Calculated properties

Formula & Space group & Method & Result \\
\hline
SrHg & Pm$\bar{3}$m & DFT (r2SCAN) & optical transmission window width above the lowest-energy plasmon 0.00 eV; hyperbolic bandwidth 0.00 eV; CIE L* 86; lowest principal plasma energy 5.43 eV \\
SrTl & Pm-3m & DFT (r2SCAN) & optical transmission window width above the lowest-energy plasmon 0.00 eV; hyperbolic bandwidth 0.00 eV; CIELAB chroma 16; CIE L* 79; colour coordinate a* 16; color coordinate b* -3 \\
Pd$_9$Al$_{16}$ & Fm$\bar{3}$m & DFT (r2SCAN) & optical transmission window width above the lowest-energy plasmon 0.00 eV; hyperbolic bandwidth 0.00 eV; CIELAB chroma 37; CIE L* 90; colour coordinate a* -8; color coordinate b* 36 \\
KBr$_2$ & I4/mmm & r2SCAN+rVV10 & optical transmission window width above the lowest-energy plasmon 2.62 eV; hyperbolic bandwidth 4.06 eV; CIELAB chroma 0.00; CIE L* 67; colour coordinate a* 0.00; color coordinate b* 0.00 \\